formula	space group	system	method	remark	formation energy E_f [eV]
Na7Al3O8	P-1, no. 2	neutral missing sodium atom (site 7 of 7), 36-atom supercell, referenced to the pure elements	DFT (r2SCAN)	-	3.72
Cu7Zn	P2/m, no. 10	neutral missing copper atom (site 4 of 5), 32-atom supercell, Zn-rich conditions	PET-OMAD-S (machine-learned potential)	-	1.06
Ga6PAs5	P3m1, no. 156	neutral phosphorus-on-arsenic antisite (site 1 of 5), 36-atom supercell, referenced to the pure elements	SevenNet-l3i5+D3(BJ) (machine-learned potential)	-	-0.18
Ta5NbN6	Pm, no. 6	neutral missing nitrogen atom (site 1 of 6), 24-atom supercell, referenced to the pure elements	PET-OMat-S (machine-learned potential)	-	2.78
ZnAg3	P6_3/mmc, no. 194	neutral carbon interstitial defect, 24-atom supercell, Zn-rich conditions	MACE-MPA-0 (machine-learned potential)	-	3.59
CuAl3	P4/mmm, no. 123	neutral missing copper atom, 32-atom supercell, Cu-rich conditions	DFT-PBE	-	0.82
Ga2CO	P3m1, no. 156	neutral missing oxygen atom, 36-atom supercell, referenced to the pure elements	DFT-PBE	-	4.27
calcite-type InBO3	-	neutral missing indium atom, 40-atom supercell, referenced to the pure elements	MACE-MPA-0 (machine-learned potential)	-	8.58
trigonal Se	P3221	neutral Se interstitial, 27-atom cell, from the pure elements	DFT-PBE	doubtful	1.11
TaWC	P3m1, no. 156	neutral tantalum-on-tungsten antisite, 27-atom supercell, referenced to the pure elements	WC	doubtful: it includes the strain energy of another functional's geometry	-0.86
ordered Sn0.5Ge0.5O2	Cmmm, no. 65	neutral tin-on-germanium antisite, 24-atom supercell, referenced to the pure elements	DFT (LDA)	doubtful: it includes the strain energy of another functional's geometry	0.19
Cs2SnBrClI4	I4mm, no. 107	neutral chlorine self-interstitial, 36-atom supercell, referenced to the pure elements	DFT (r2SCAN)	-	0.85
Re3MoO12	Im-3m, no. 229	neutral missing oxygen atom (next to 1 Mo and 1 Re), 32-atom supercell, referenced to the pure elements	DFT-PBEsol	doubtful: it includes the strain energy of another functional's geometry	4.00
Bi3SbS3Te3	-	neutral S vacancy (next to 5 Bi and 1 Sb) in a sheet, 20-atom cell, from the pure elements	RPBE	-	1.72
WN	P6_3/mmc, no. 194	neutral missing tungsten atom (site 2 of 2), 32-atom supercell, N-rich conditions	PET-OMAD-S (machine-learned potential)	-	-2.31
ordered Sn0.25Si0.75	P-3m1, no. 164	neutral missing tin atom, 32-atom supercell, Sn-rich conditions	DFT (r2SCAN)	doubtful: it includes the strain energy of another functional's geometry	1.68
CdFeO2	R-3m, no. 166	neutral cadmium-on-iron antisite, 28-atom supercell, referenced to the pure elements	DFT-PBE	-	-0.43
CdSiAs2	R3m, no. 160	neutral missing cadmium atom, 28-atom supercell, referenced to the pure elements	MACE-MPA-0 (machine-learned potential)	-	0.77
HfZn2Ge	P4/mmm, no. 123	neutral carbon interstitial defect, 32-atom supercell, referenced to the pure elements	DFT (r2SCAN)	doubtful	0.79
ordered MoSe1.5Te0.5	P3m1, no. 156	neutral missing molybdenum atom (next to 3 Se and 3 Te), 24-atom supercell, referenced to the pure elements	r²SCAN+rVV10	doubtful: it includes the strain energy of another functional's geometry	3.90
NbO	Pm-3m, no. 221	neutral missing oxygen atom, 24-atom supercell, O-rich conditions	r²SCAN+rVV10	doubtful: it includes the strain energy of another functional's geometry	6.02
In3Ga2As3Sb2	Cm	neutral In-on-Sb antisite (next to 4 In), 30-atom cell, from the pure elements	MACE-MPA-0+D3(BJ) (machine-learned potential)	-	0.94
Hf2TiC3	P-3m1, no. 164	neutral missing titanium atom, 24-atom supercell, referenced to the pure elements	DFT-PBE	-	8.91
BiSbAs2O10	P-1, no. 2	neutral missing oxygen atom (site 3 of 5), 28-atom supercell, referenced to the pure elements	DFT-PBEsol	-	0.36